1. alpha-GeSe (Pnma, No. 62), $\mathrm{W_{i}}$ defect: r²SCAN+rVV10 (remark: this charge state isn't settled) d$_{NN}$(W–Se) at q = +3 2.42 angstrom, d$_{NN}$(W–Se) at q = +2 2.50 angstrom, d$_{NN}$(W–Ge) at q = +1 2.51 angstrom, d$_{NN}$(W–Se) at q = -3 2.52 angstrom, d$_{NN}$(W–Ge) at q = -4 2.51 angstrom
2. monoclinic As$_{2}$Se$_{3}$, $\mathrm{W_{i}}$ defect: r²SCAN+rVV10 d$_{NN}$(W–Se) at q = +3 2.57 angstrom, d$_{NN}$(W–Se) at q = +2 2.32 angstrom, d$_{NN}$(W–Se) at q = +1 2.32 angstrom, d$_{NN}$(W–Se) at q = 0 2.31 angstrom, d$_{NN}$(W–Se) at q = -2 2.25 angstrom